crystal & space group & system & method & remark & result \\
\hline
TaMoGe2Si2 & - & (100) film, about 8 Å thick (on the ordered crystal's own axes), with Pd for the outermost Ge & WC & - & density of states N(E) averaged over approximately E$_F$ ± 0.2 eV 0.712 states/eV per atom \\
Sn2SSe & R-3m & - & HSEsol & doubtful: the step to a band edge, which was taken from another method's bands, may not hold here & computed energy band gap 0.00 eV \\